Calculated properties

Cu substituting for Ru at the coincidence interface of RuAl(110) with Si-terminated 3C-SiC(111), most stable site, solute coverage 1 atom per 1.64 nm², 13:20 coincidence cell, 16.1° rotation, SiC strained 0.8% and -1.3%
functional: DFT-r2SCAN
remark: an idealized interface, with no sites tried inside the SiC; the host has moments that may be an artifact
site volume of the Cu solute from Voronoi tessellation: 14.0 Å^3